{"compound": "Cs2SnTeO6", "space_group": "R3", "method": "SevenNet-l3i5 (machine-learned potential)", "bulk elastic modulus [GPa]": 36}
{"compound": "LaYO2Te", "space_group": "I4mm", "method": "DFT-r2SCAN", "static dielectric constant": 22.1}
{"compound": "ordered Zr0.5Ti0.5Te2", "space_group": "C2/m", "system": "at 2 GPa", "method": "r2SCAN+D3(BJ)", "remark": "without LO-TO splitting", "highest phonon wavenumber at q = 0 (without LO–TO splitting) [cm⁻¹]": 261}
{"compound": "CaGa2Si2", "space_group": "P-3m1", "method": "PET-OMat-S (machine-learned potential)", "formation energy [eV/atom]": -0.21}
{"compound": "HfSn3SSe7", "space_group": "P3m1", "system": "+2.4% (0001) biaxial strain", "method": "rVV10", "wavenumber of the lowest-lying optical phonon at the Brillouin zone centre (negative if imaginary) [cm⁻¹]": 15.04}
{"compound": "Nb3W2Al", "space_group": "P4/mmm", "system": "with the lattice vectors of V3W2Al", "method": "DFT-r2SCAN", "average nearest-neighbour interatomic distance [angstrom]": 2.646, "average of the 14 shortest interatomic distances from the Nb site [angstrom]": 2.833}
{"compound": "Ba4Pt2ZnCuSb4", "space_group": "Imm2", "method": "BEEF-vdW", "V/N [Å^3/atom]": 31.1}
{"compound": "Pd2Zn3", "space_group": "P-3m1", "method": "r2SCAN+D3(BJ)", "DOS within ~0.2 eV of E_F [states/eV per atom]": 0.345}
{"compound": "Cd6ZnSe3Te4", "space_group": "R3m", "method": "SevenNet-l3i5+D3(BJ) (machine-learned potential)", "formation energy [eV/atom]": -0.44}
{"compound": "RuCu2", "space_group": "I4/mmm", "method": "DFT-PBEsol", "ρ_ph(300 K) in the ab plane [μΩ·cm]": 12.28, "300 K lattice-scattering resistivity along c [μΩ·cm]": 37.25, "λ_e-ph": 0.784, "electronic MFP λ_e (T = 300 K) [nm]": 5.755}
{"compound": "SnHfO3", "space_group": "R3m", "method": "DFT-r2SCAN", "computed E_g [eV]": 3.19}
{"compound": "TiGa2Al", "space_group": "I4/mmm", "method": "WC", "V/N [Å^3/atom]": 15.4}
{"compound": "TaRhNiCu", "space_group": "I-4m2", "method": "RPA@r2SCAN", "formation energy [eV/atom]": -0.34}
{"compound": "Ta2CO", "space_group": "P-3m1", "method": "OFR2", "formation energy [eV/atom]": -0.94}
{"compound": "In2Te5 (diindium pentatelluride)", "space_group": "I4/m", "method": "r2SCAN+D3(BJ)", "computed E_g (direct) [eV]": 1.394}
{"compound": "La2GeCN4F2", "space_group": "C2/m", "method": "DFT-r2SCAN", "conduction-band effective mass [m0]": 0.91}
{"compound": "ordered LaLuS2Te0.5Se0.5", "space_group": "C2", "method": "PET-OMAD-S (machine-learned potential)", "V/N [Å^3/atom]": 30.1}
{"compound": "TiTa3", "space_group": "P4/mmm", "method": "DFT-PBEsol", "wavenumber of the lowest-lying optical phonon at the Brillouin zone centre (negative if imaginary) [cm⁻¹]": 64.97}
{"compound": "Hf2MoIn", "space_group": "P4/mmm", "system": "at 4 GPa", "method": "DFT-HSE06", "computed E_g [eV]": 0.00}
{"compound": "MgPtH4", "space_group": "Immm", "method": "SevenNet-0 (machine-learned potential)", "remark": "doubtful: it relaxed to a cell whose proportions differ from the given one's by over 8%", "wavenumber of the lowest-lying optical phonon at the Brillouin zone centre (negative if imaginary) [cm⁻¹]": 139.9}
{"compound": "Cu3WAs2", "space_group": "P-4m2", "method": "DFT-PBEsol", "bulk elastic modulus [GPa]": 149}
{"compound": "HfTaZrSi6", "space_group": "P2", "method": "DFT-r2SCAN", "formation energy [eV/atom]": -0.48}
{"compound": "LuTaS4", "space_group": "C2/c", "system": "+0.5% uniaxial strain along [001]", "method": "DFT-HSE06", "remark": "without LO-TO splitting", "highest phonon wavenumber at q = 0 (without LO–TO splitting) [cm⁻¹]": 444}
{"compound": "Rb2NaInI4", "space_group": "P2/m", "method": "DFT-r2SCAN", "conduction-band effective mass [m0]": 0.55}
{"compound": "CsNaOsO4", "space_group": "I-4", "method": "DFT (LDA)", "computed E_g [eV]": 1.04}
{"compound": "Hf3ZrO8", "space_group": "P1", "method": "DFT-PBEsol", "V/N [Å^3/atom]": 11.5}
{"compound": "PtNi5", "space_group": "P-6m2", "system": "-0.75% (0001) biaxial strain", "method": "DFT-HSE06", "remark": "doubtful", "mean in-plane stress (negative in compression) [GPa]": 0.938}
{"compound": "CaMg2Te3", "space_group": "Immm", "method": "DFT-r2SCAN", "V/N [Å^3/atom]": 28.4}
{"compound": "Zr6Al2GaN3", "space_group": "C2/m", "method": "AM05", "remark": "doubtful: it includes the strain energy of another functional's geometry", "alloy formation enthalpy from the R-3m parent compounds Zr2GaN and Zr2AlN [meV atom⁻¹]": 3.427}
{"compound": "NbAuAl2", "space_group": "P4/mmm", "system": "+1% (100) biaxial strain", "method": "DFT-PBEsol", "computed E_g [eV]": 0.00}
{"compound": "GaAlN2", "space_group": "R-3m", "system": "+2.25% uniaxial strain along [0001]", "method": "DFT-HSE06", "computed E_g (direct) [eV]": 3.735}
{"compound": "GaAl4As4Sb", "space_group": "I-4m2", "method": "PET-MAD-S 1.6 (machine-learned potential)", "G_H [GPa]": 36.93, "VRH-averaged elastic modulus E [GPa]": 92.74, "elastic stiffness c11 [GPa]": 117.7, "elastic stiffness c12 [GPa]": 24.83, "elastic stiffness c13 [GPa]": 46.79, "elastic stiffness c33 [GPa]": 96.82}